Computed values

Within r²SCAN+rVV10, tetragonal Bi1 O1 Se2 Y1 (P4/nmm) is found to have a ratio of bulk to shear moduli (K/G) of 2.59, a longitudinal speed of sound of 3.86 km s⁻¹, a shear wave velocity of 1.95 km s⁻¹, a Debye-averaged speed of sound of 2.19 km s⁻¹, a Debye characteristic temperature of 228 K and a minimum lattice thermal conductivity κ_min of 0.53 W m⁻¹ K⁻¹.
Within r²SCAN+U, KFeMo2O8 (C2/c) is found to have a ratio of bulk to shear moduli (K/G) of 2.11, a longitudinal speed of sound of 3.60 km s⁻¹, a shear wave velocity of 1.94 km s⁻¹, a Debye-averaged speed of sound of 2.16 km s⁻¹, a Debye characteristic temperature of 253 K and a minimum lattice thermal conductivity κ_min of 0.64 W m⁻¹ K⁻¹.
Within r²SCAN, rhombohedral Ge2 Mn3 (R-3m) (remark: metallic, and in good metals electrons carry most of the heat) is found to have a ratio of bulk to shear moduli (K/G) of 1.03, a longitudinal speed of sound of 4.93 km s⁻¹, a shear wave velocity of 3.21 km s⁻¹, a Debye-averaged speed of sound of 3.51 km s⁻¹, a Debye characteristic temperature of 424 K and a minimum lattice thermal conductivity κ_min of 1.0 W m⁻¹ K⁻¹.
Cr2N (Pbcn) was studied in r²SCAN, where its ratio of bulk to shear moduli (K/G) equals 1.24, its longitudinal speed of sound equals 7.22 km s⁻¹, its shear wave velocity equals 4.50 km s⁻¹, its Debye-averaged speed of sound equals 4.96 km s⁻¹, its Debye characteristic temperature equals 676 K and its minimum lattice thermal conductivity κ_min equals 1.9 W m⁻¹ K⁻¹.
tetragonal Ca1 O9 Ti4 (P4/n) was studied in r²SCAN, where its ratio of bulk to shear moduli (K/G) equals 0.91, its longitudinal speed of sound equals 5.27 km s⁻¹, its shear wave velocity equals 3.52 km s⁻¹, its Debye-averaged speed of sound equals 3.85 km s⁻¹, its Debye characteristic temperature equals 498 K and its minimum lattice thermal conductivity κ_min equals 1.3 W m⁻¹ K⁻¹.
rhombohedral Ni1 O3 Pt1 (R-3) was studied in r²SCAN+U, where its ratio of bulk to shear moduli (K/G) equals 2.57, its longitudinal speed of sound equals 5.71 km s⁻¹, its shear wave velocity equals 2.89 km s⁻¹, its Debye-averaged speed of sound equals 3.24 km s⁻¹, its Debye characteristic temperature equals 440 K and its minimum lattice thermal conductivity κ_min equals 1.3 W m⁻¹ K⁻¹.
Within r²SCAN+rVV10, monoclinic Fe2 Ta1 Te3 (P21/m) (remark: metallic, and in good metals electrons carry most of the heat) is found to have a ratio of bulk to shear moduli (K/G) of 1.51, a longitudinal speed of sound of 2.80 km s⁻¹, a shear wave velocity of 1.66 km s⁻¹, a Debye-averaged speed of sound of 1.84 km s⁻¹, a Debye characteristic temperature of 190 K and a minimum lattice thermal conductivity κ_min of 0.41 W m⁻¹ K⁻¹.
NiRhCuAl (F-43m) was studied in r²SCAN (remark: metallic, and in good metals electrons carry most of the heat), where its ratio of bulk to shear moduli (K/G) equals 2.60, its longitudinal speed of sound equals 5.93 km s⁻¹, its shear wave velocity equals 2.99 km s⁻¹, its Debye-averaged speed of sound equals 3.35 km s⁻¹, its Debye characteristic temperature equals 434 K and its minimum lattice thermal conductivity κ_min equals 1.3 W m⁻¹ K⁻¹.
Within r²SCAN+rVV10, rhombohedral Mn3 S8 Te1 (R-3m) (remark: metallic, and in good metals electrons carry most of the heat) is found to have a ratio of bulk to shear moduli (K/G) of 1.77, a longitudinal speed of sound of 4.21 km s⁻¹, a shear wave velocity of 2.39 km s⁻¹, a Debye-averaged speed of sound of 2.66 km s⁻¹, a Debye characteristic temperature of 292 K and a minimum lattice thermal conductivity κ_min of 0.68 W m⁻¹ K⁻¹.
Within r²SCAN, ZnSnAsP (I212121) is found to have a ratio of bulk to shear moduli (K/G) of 1.72, a longitudinal speed of sound of 4.88 km s⁻¹, a shear wave velocity of 2.79 km s⁻¹, a Debye-averaged speed of sound of 3.11 km s⁻¹, a Debye characteristic temperature of 321 K and a minimum lattice thermal conductivity κ_min of 0.70 W m⁻¹ K⁻¹.
Within r²SCAN, trigonal Bi2 Li3 Nd1 (P-3m1) (remark: metallic, and in good metals electrons carry most of the heat) is found to have a ratio of bulk to shear moduli (K/G) of 1.31, a longitudinal speed of sound of 3.46 km s⁻¹, a shear wave velocity of 2.13 km s⁻¹, a Debye-averaged speed of sound of 2.35 km s⁻¹, a Debye characteristic temperature of 243 K and a minimum lattice thermal conductivity κ_min of 0.52 W m⁻¹ K⁻¹.
Within r²SCAN+U, monoclinic Ca1 Cr1 La1 O6 Sn1 (Pc) is found to have a ratio of bulk to shear moduli (K/G) of 2.00, a longitudinal speed of sound of 6.99 km s⁻¹, a shear wave velocity of 3.83 km s⁻¹, a Debye-averaged speed of sound of 4.27 km s⁻¹, a Debye characteristic temperature of 552 K and a minimum lattice thermal conductivity κ_min of 1.5 W m⁻¹ K⁻¹.
monoclinic Mn1 Sb1 Zn1 (P21/m) was studied in r²SCAN (remark: metallic, and in good metals electrons carry most of the heat), where its ratio of bulk to shear moduli (K/G) equals 1.56, its longitudinal speed of sound equals 3.89 km s⁻¹, its shear wave velocity equals 2.29 km s⁻¹, its Debye-averaged speed of sound equals 2.54 km s⁻¹, its Debye characteristic temperature equals 283 K and its minimum lattice thermal conductivity κ_min equals 0.66 W m⁻¹ K⁻¹.
monoclinic Al5 Pd2 (C2/c) was studied in r²SCAN (remark: metallic, and in good metals electrons carry most of the heat), where its ratio of bulk to shear moduli (K/G) equals 2.12, its longitudinal speed of sound equals 6.23 km s⁻¹, its shear wave velocity equals 3.35 km s⁻¹, its Debye-averaged speed of sound equals 3.74 km s⁻¹, its Debye characteristic temperature equals 443 K and its minimum lattice thermal conductivity κ_min equals 1.1 W m⁻¹ K⁻¹.
Within r²SCAN, tetragonal Al3 La2 Sn1 Zn4 (P-4m2) (remark: metallic, and in good metals electrons carry most of the heat) is found to have a ratio of bulk to shear moduli (K/G) of 1.89, a longitudinal speed of sound of 4.61 km s⁻¹, a shear wave velocity of 2.57 km s⁻¹, a Debye-averaged speed of sound of 2.86 km s⁻¹, a Debye characteristic temperature of 310 K and a minimum lattice thermal conductivity κ_min of 0.72 W m⁻¹ K⁻¹.
orthorhombic La6 N4 P1 (Cmcm) was studied in r²SCAN (remark: metallic, and in good metals electrons carry most of the heat), where its ratio of bulk to shear moduli (K/G) equals 1.83, its longitudinal speed of sound equals 4.71 km s⁻¹, its shear wave velocity equals 2.65 km s⁻¹, its Debye-averaged speed of sound equals 2.95 km s⁻¹, its Debye characteristic temperature equals 317 K and its minimum lattice thermal conductivity κ_min equals 0.73 W m⁻¹ K⁻¹.
Within r²SCAN, monoclinic La2 O7 Sr1 Te1 (P21/c) is found to have a ratio of bulk to shear moduli (K/G) of 1.86, a longitudinal speed of sound of 5.22 km s⁻¹, a shear wave velocity of 2.92 km s⁻¹, a Debye-averaged speed of sound of 3.25 km s⁻¹, a Debye characteristic temperature of 398 K and a minimum lattice thermal conductivity κ_min of 1.0 W m⁻¹ K⁻¹.
orthorhombic Ag1 Ca3 Pd2 (Cmmm) was studied in r²SCAN (remark: metallic, and in good metals electrons carry most of the heat), where its ratio of bulk to shear moduli (K/G) equals 2.19, its longitudinal speed of sound equals 4.01 km s⁻¹, its shear wave velocity equals 2.14 km s⁻¹, its Debye-averaged speed of sound equals 2.39 km s⁻¹, its Debye characteristic temperature equals 251 K and its minimum lattice thermal conductivity κ_min equals 0.58 W m⁻¹ K⁻¹.
Within r²SCAN+U, orthorhombic F5 O2 V3 (Immm) is found to have a ratio of bulk to shear moduli (K/G) of 2.95, a longitudinal speed of sound of 5.23 km s⁻¹, a shear wave velocity of 2.52 km s⁻¹, a Debye-averaged speed of sound of 2.84 km s⁻¹, a Debye characteristic temperature of 337 K and a minimum lattice thermal conductivity κ_min of 0.91 W m⁻¹ K⁻¹.
Within r²SCAN, tetragonal Au1 Mn4 Zr5 (P4/mmm) (remark: metallic, and in good metals electrons carry most of the heat) is found to have a ratio of bulk to shear moduli (K/G) of 2.14, a longitudinal speed of sound of 4.41 km s⁻¹, a shear wave velocity of 2.37 km s⁻¹, a Debye-averaged speed of sound of 2.65 km s⁻¹, a Debye characteristic temperature of 294 K and a minimum lattice thermal conductivity κ_min of 0.71 W m⁻¹ K⁻¹.
Within r²SCAN, tetragonal Au1 Ga2 Hf2 (P4/mbm) (remark: metallic, and in good metals electrons carry most of the heat) is found to have a ratio of bulk to shear moduli (K/G) of 1.58, a longitudinal speed of sound of 4.53 km s⁻¹, a shear wave velocity of 2.65 km s⁻¹, a Debye-averaged speed of sound of 2.94 km s⁻¹, a Debye characteristic temperature of 335 K and a minimum lattice thermal conductivity κ_min of 0.80 W m⁻¹ K⁻¹.
Sr2Ga5Ge3 (P-4m2) was studied in r²SCAN (remark: metallic, and in good metals electrons carry most of the heat), where its ratio of bulk to shear moduli (K/G) equals 2.54, its longitudinal speed of sound equals 3.90 km s⁻¹, its shear wave velocity equals 1.98 km s⁻¹, its Debye-averaged speed of sound equals 2.22 km s⁻¹, its Debye characteristic temperature equals 237 K and its minimum lattice thermal conductivity κ_min equals 0.56 W m⁻¹ K⁻¹.
trigonal F5 O1 Ru2 (P3121) was studied in r²SCAN, where its ratio of bulk to shear moduli (K/G) equals 1.41, its longitudinal speed of sound equals 4.58 km s⁻¹, its shear wave velocity equals 2.76 km s⁻¹, its Debye-averaged speed of sound equals 3.06 km s⁻¹, its Debye characteristic temperature equals 397 K and its minimum lattice thermal conductivity κ_min equals 1.1 W m⁻¹ K⁻¹.
CuAuSb (P4/nmm) was studied in r²SCAN (remark: metallic, and in good metals electrons carry most of the heat), where its ratio of bulk to shear moduli (K/G) equals 4.37, its longitudinal speed of sound equals 3.44 km s⁻¹, its shear wave velocity equals 1.44 km s⁻¹, its Debye-averaged speed of sound equals 1.63 km s⁻¹, its Debye characteristic temperature equals 183 K and its minimum lattice thermal conductivity κ_min equals 0.50 W m⁻¹ K⁻¹.
Within r²SCAN+U, rhombohedral B2 Ni1 O6 Sn1 (R-3) is found to have a ratio of bulk to shear moduli (K/G) of 1.91, a longitudinal speed of sound of 7.61 km s⁻¹, a shear wave velocity of 4.22 km s⁻¹, a Debye-averaged speed of sound of 4.70 km s⁻¹, a Debye characteristic temperature of 662 K and a minimum lattice thermal conductivity κ_min of 2.0 W m⁻¹ K⁻¹.
tetragonal Pt9 Sc1 Sn2 (P4/mmm) was studied in r²SCAN (remark: metallic, and in good metals electrons carry most of the heat), where its ratio of bulk to shear moduli (K/G) equals 2.93, its longitudinal speed of sound equals 4.28 km s⁻¹, its shear wave velocity equals 2.07 km s⁻¹, its Debye-averaged speed of sound equals 2.33 km s⁻¹, its Debye characteristic temperature equals 275 K and its minimum lattice thermal conductivity κ_min equals 0.74 W m⁻¹ K⁻¹.
monoclinic As1 Cu1 O4 Tl1 (C2/c) was studied in r²SCAN, where its ratio of bulk to shear moduli (K/G) equals 1.70, its longitudinal speed of sound equals 2.71 km s⁻¹, its shear wave velocity equals 1.56 km s⁻¹, its Debye-averaged speed of sound equals 1.73 km s⁻¹, its Debye characteristic temperature equals 204 K and its minimum lattice thermal conductivity κ_min equals 0.51 W m⁻¹ K⁻¹.
Within r²SCAN, tetragonal Ca2 Ga3 In1 Pt4 (P-4m2) (remark: metallic, and in good metals electrons carry most of the heat) is found to have a ratio of bulk to shear moduli (K/G) of 3.82, a longitudinal speed of sound of 3.88 km s⁻¹, a shear wave velocity of 1.71 km s⁻¹, a Debye-averaged speed of sound of 1.93 km s⁻¹, a Debye characteristic temperature of 214 K and a minimum lattice thermal conductivity κ_min of 0.56 W m⁻¹ K⁻¹.
Within r²SCAN, Hf5MoZn4 (P4/mmm) (remark: metallic, and in good metals electrons carry most of the heat) is found to have a ratio of bulk to shear moduli (K/G) of 2.14, a longitudinal speed of sound of 4.26 km s⁻¹, a shear wave velocity of 2.28 km s⁻¹, a Debye-averaged speed of sound of 2.55 km s⁻¹, a Debye characteristic temperature of 290 K and a minimum lattice thermal conductivity κ_min of 0.72 W m⁻¹ K⁻¹.
Within r²SCAN+rVV10, rhombohedral La3 Sc1 Se8 Sr3 (R-3m) (remark: metallic, and in good metals electrons carry most of the heat) is found to have a ratio of bulk to shear moduli (K/G) of 1.77, a longitudinal speed of sound of 4.32 km s⁻¹, a shear wave velocity of 2.45 km s⁻¹, a Debye-averaged speed of sound of 2.73 km s⁻¹, a Debye characteristic temperature of 261 K and a minimum lattice thermal conductivity κ_min of 0.53 W m⁻¹ K⁻¹.
Within r²SCAN, rhombohedral Bi1 F6 Ga1 (R-3) is found to have a ratio of bulk to shear moduli (K/G) of 0.97, a longitudinal speed of sound of 2.92 km s⁻¹, a shear wave velocity of 1.92 km s⁻¹, a Debye-averaged speed of sound of 2.10 km s⁻¹, a Debye characteristic temperature of 257 K and a minimum lattice thermal conductivity κ_min of 0.63 W m⁻¹ K⁻¹.
Within r²SCAN, NbVPd (P-1) (remark: metallic, and in good metals electrons carry most of the heat) is found to have a ratio of bulk to shear moduli (K/G) of 3.60, a longitudinal speed of sound of 5.43 km s⁻¹, a shear wave velocity of 2.44 km s⁻¹, a Debye-averaged speed of sound of 2.76 km s⁻¹, a Debye characteristic temperature of 330 K and a minimum lattice thermal conductivity κ_min of 0.93 W m⁻¹ K⁻¹.